Computed values

Ti2WMoCo8 in #156, +3.6% shear deformation between [0001] and [1-100] by PBEsol => mean density of states in a window of roughly ±0.4 eV centred on E_F 1.429 states/eV per atom, degree of spin polarisation around E_F -11.60 %, largest atomic spin magnetic moment 0.765 Bohr magnetons, strain energy E_s 4.193 meV per atom, shear stress σ_s 3.103 GPa
Ti6W5Ru in #71 by PBEsol => mean density of states in a window of roughly ±0.4 eV centred on E_F 1.257 states/eV per atom
In5AlP2As4 in #99 by r2SCAN => mean density of states in a window of roughly ±0.4 eV centred on E_F 0.414 states/eV per atom
AsS2 in #205 by LDA (VWN) => mean density of states in a window of roughly ±0.4 eV centred on E_F 0.701 states/eV per atom
VPdPt in Fmm2 by PBEsol => mean density of states in a window of roughly ±0.4 eV centred on E_F 0.758 states/eV per atom, total-energy difference E − E(ordered Pmmm) -5.353 meV per atom
Mo2TiCrN4 in #74, lattice parameters set to Hf2TiCrN4 values by r2SCAN => mean density of states in a window of roughly ±0.4 eV centred on E_F 0.549 states/eV per atom, degree of spin polarisation around E_F 19.63 %, largest atomic spin magnetic moment 2.945 Bohr magnetons
Ti2Ru4Ni2Al3Si in #107, biaxially strained by -1% in the (001) plane by r2SCAN => mean density of states in a window of roughly ±0.4 eV centred on E_F 0.332 states/eV per atom, strain energy E_s 3.867 meV per atom, mean in-plane stress (negative in compression) -4.501 GPa
CdCu3O4 in #223 by PBEsol => mean density of states in a window of roughly ±0.4 eV centred on E_F 0.411 states/eV per atom
MnPt3Ni12 in P4/mmm, on the lattice of MnCo3Ni12 by r2SCAN => mean density of states in a window of roughly ±0.4 eV centred on E_F 0.958 states/eV per atom, degree of spin polarisation around E_F -59.60 %, largest atomic spin magnetic moment 3.512 Bohr magnetons
VMoSiGe3 in #8 by HSE06 => mean density of states in a window of roughly ±0.4 eV centred on E_F 0.283 states/eV per atom
ZrTiTe4 in #36, external pressure of 1.5 GPa by rev-vdW-DF2 => mean density of states in a window of roughly ±0.4 eV centred on E_F 0.625 states/eV per atom
CaCu4P2 in #136 by rev-vdW-DF2 => mean density of states in a window of roughly ±0.4 eV centred on E_F 0.206 states/eV per atom